Calculated properties

| Crystal | System | Method | Ground-state q_Bader(C) [e] | C Bader charge variation ΔQ with respect to the perfect lattice [e] |
|---|---|---|---|---|
| 4H-silicon carbide | pair made of Mg at the Si position and Cl at the C position, 4H polytype, charge +1, on the C site with 4 Si at 1.89 Å and the Si site with 4 C at 1.89 to 1.90 Å, atom: C with 3 Si at 1.81 to 1.83 Å and 1 Mg at 2.01 Å, 2.0 Å from the defect | r2SCAN | -2.75 | -0.02 |